Simulation summary

According to BEEF-vdW, an orthorhombic NiGe(110) slab [Pnma] (7.2 Å film) has a mean density of states in a window of roughly ±0.2 eV centred on EF of 0.557 states/eV per atom. At the r²SCAN level, ordered MgSe0.8Te0.2 [I-4m2] shows a formation energy from the elements of -1.37 eV per atom. According to LDA, a Bi2AsS(11-20) slab [R-3m] (6.0 Å film) has a work function φ of 4.70 eV. At the HLE16 level, a CsBH4(110) slab [F-43m] (12.8 Å film) shows a valence band maximum below the vacuum level of 7.40 eV. According to GGA-PBEsol, an AgCeSi2(100) slab [Cmcm] (8.3 Å film) has a computed band-gap energy of 0.00 eV. According to HISS, a RhTaBaO6(11-20) slab [P312] (7.9 Å film) has a CBM depth below vacuum of 5.45 eV. At the HSE level, Sc5O2 [C2/c] shows a mean density of states in a window of roughly ±0.4 eV centred on EF of 0.671 states/eV per atom. At the HSE level, a TaHfC2(110) slab [P4/nmm] (4.5 Å film) (remark: doubtful: it includes the strain energy of another functional's geometry) shows a surface energy γ of 1.95 J m-2.